When GeS (Pnma) is measured, the band gap is 1.77 eV (298 K).
Task: estimate the rev-vdW-DF2 result for orthorhombic GeS [Pnma, no. 62].
Answer: theoretical band gap 1.07 eV

Q: What does LDA give for Pb2AlNbO6 [P4/mmm, no. 123]?
A: The theoretical band gap is 0.79 eV.